Formula & System & Theory & Born effective charge Z* of Y (average) [e] & Born effective charge Z* of Zr (average) [e] & Born effective charge Z* of O (average) [e] & Born effective charge Z* of Cl (average) [e] \\
\hline
monoclinic (P21/c) ZrO2 with Y on 6.25% of the cation sites and Cl on 3.12% of the anion sites & stress-free, one quasi-random Zr30Y2O62Cl2 cell & r²SCAN+rVV10 & 3.98 & 5.28 & -2.64 & -1.22 \\